Compound & Space group & Method & Cohesive energy per unit volume from diffusion Monte Carlo [eV/Å³] \\
\hline
hexagonal ScAlCO & P6_3mc & derived from r²SCAN and from diffusion Monte Carlo on cohesion (with LDA's fixed nodes) & 0.554 \\